Calculated properties

[HLE17] ruthenium monoboride (P-6m2, no. 187), +3.6% equibiaxial strain in (11-20), other strain components zero: near-Fermi-level density of states (DOS, window half-width ≈ 0.2 eV) = 0.349 states/eV per atom, mean Fermi velocity ⟨v_F⟩ = 5.672 10⁵ m/s